Calculated properties

crystal & space group & system & method & remark & result \\
\hline
monoclinic ZrO2 & P2_1/c & Rh-for-Zr substitution (Rh_Zr), charge 0, spin 1/2, about C1 symmetry, nucleus: O with 1 Rh at 2.08 Å and 3 Zr at 2.18 to 2.30 Å, 2.08 Å from the atom with the most spin & r2SCAN on HSE06 geometries & - & electric quadrupole interaction constant eQV_zz/h of O-17 -3.61 MHz; site spin magnetisation (Voronoi-cell integration) 0.038 electrons \\
complex formation equilibrium [Mo(H2O)6]³⁺ + C6H4O2²⁻ ⇄ [Mo(C6H4O2)(H2O)4]⁺ + 2 H2O in aqueous medium & - & ligand, in any protonation state: catecholate & ωB97M-V/SMD//B3LYP-D4 with 12 explicit outer waters & this method missed its lab check; the method's mean absolute error on like measurements is 2.5 log units & log10 of the complex formation constant at 25 °C 23.1; standard free energy of reaction (ΔG°_r, 25 °C) -132.0 kJ mol⁻¹ \\
the transition state of the gas-phase oxidative addition Pt(CH3)2(CO)2 + HBr → PtH(CH3)2Br(CO)2 & - & singlet path & ωB97X-D3(BJ) & - & magnitude of the imaginary vibrational frequency 580 cm-1; Σq_Hirshfeld (atoms of reactant 1) 0.18 e \\
Dy2O3 & Ia-3 & Pb on Dy's site, on the 8a site with 6 O neighbours at a mean 2.28 Å & r2SCAN with HSE06 band edges & such peaks were too low in GaN; this method missed its lab check on levels & PL peak position for radiative electron capture by the +1 charge state 1.49 eV \\
a-InGaZnO (In:Ga:Zn = 2:3:1) & - & O atom (bonded to 1 In and 2 Ga; 3.48 Å from the defect) at an O vacancy (charge 0; the missing O was bonded to 2 In, 1 Ga and 1 Zn; nearest metals Zn at 1.4 Å, In at 1.8 Å, In at 2.3 Å, Ga at 2.7 Å and Ga at 3.8 Å) & r2SCAN & such values missed their lab check; a learned potential made the glass & ¹⁷O quadrupole coupling constant (C_Q) 3.81 MHz; quadrupolar asymmetry 0.65 \\
Al3Hf & I4/mmm & free-standing 1.28 nm diameter [110] nanowire, D022 structure, 42 atoms per repeat, as Al31Hf11, 300 K, current along the wire & r2SCAN & not checked against measurements & ballistic conductance 6.13 G₀; ballistic Landauer conductance per cross-sectional area G/A 0.369 ×10¹⁵ S/m²; ballistic G/A as a fraction of the bulk value 0.793; (σ/τ)/(σ/τ)_bulk at equal constant τ 0.323 \\
OsAl & Pm-3m & Si diffusion via vacancies, from substitutional Si on the Os sublattice plus an Os vacancy, the most stable pair having Si on an Al site & PBEsol on r2SCAN geometries & not checked against measurements; the host rearranges differently round the pair and the lone vacancy & solute–vacancy binding energy (positive = attractive) 0.96 eV \\
one additional O atom incorporated in an amorphous Zr41Si11N48 matrix & - & in one cell, at the highest saddle of the easiest endless path, with nearby atoms Zr 2.04, Zr 2.06, Si 2.36 Å away & r2SCAN & a learned potential made the glass & imaginary frequency of O with host atoms frozen, lowest of three modes 153 cm-1; frozen-host O vibrational frequency ν2 (second of three in ascending order) 433 cm-1; O vib. freq. (highest of 3, fixed host) 503 cm-1 \\
C on O's site with added F near the interface of amorphous HfO2 on amorphous In2O3 & - & 6.4 Å into the amorphous In2O3 from interface 1 & HISS & one site in one model; shallow levels aren't counted; includes a wider rearrangement of the stack; its depth differs with its charge & stable charge state across the a-In2O3 band gap 5 e \\
amorphous In-Ga oxide (In:Ga = 1:2) & - & In atom (bonded to 4 O; to 5 O without the defect; 3.68 Å from the defect) at an O vacancy (charge 0; the missing O was bonded to 3 Ga; nearest metals Ga at 1.4 Å, Ga at 1.6 Å, Ga at 2.3 Å, In at 3.2 Å and In at 3.7 Å) & r2SCAN & not checked against measurements; a learned potential made the glass; includes a lasting rearrangement of the glass; with the core hole its sign may differ & initial-state chemical shift of the In 1s binding energy from its mean in the defect-free film 0.30 eV; In 1s BE shift (initial state only, same atom, defective minus pristine) 0.35 eV \\
monoclinic HfO2 & - & P-for-O substitution (P_O), P relaxed away from the three-coordinate oxygen site, resembling a vacancy–interstitial complex, +1 charge state & r2SCAN & - & interatomic distance from P to its 2nd nearest O among the neighbours of P and of its original site 2.57 Å; k_stretch(P–O) for the 2nd nearest O neighbouring P or its starting site 1.2 eV/Å²; interatomic distance from P to its 3rd nearest O among the neighbours of P and of its original site 3.07 Å; stretching constant k(P–O) for the 3rd nearest O among atoms neighboring P or its starting site 1.5 eV/Å²; distance r(P–O) to the 4th nearest O (counting atoms neighbouring P or its site before relaxation) 3.22 Å; P–O stretching force constant for the 4th nearest O among the neighbors of P and of its initial site 0.6 eV/Å² \\
cubic SrTiO3 (Pm-3m) with Hf on 12.5% of the Ti sites (2.1×10²¹ cm⁻³) & - & periodic array of neutral dopants, at the undoped r2SCAN lattice, no spin-orbit coupling & LAK on r2SCAN geometries & not checked against measurements; forms that distort the whole host were lower & number of free carriers per dopant atom in the host bands 0.00 \\